EuMo2Si2B4 [Immm] was studied in PBE, where its net magnetization equals 0.70 μB per atom.
Within r2SCAN, Na2Zn2W3O12 [#1] is found to have a net magnetization of 0.00 μB per atom.
CsNaIBr [P4/nmm] was studied in HSE06, where its net magnetization equals 0.00 μB per atom.
Within r2SCAN+rVV10, TlH2SI [Pmma] is found to have a net magnetization of 0.00 μB per atom.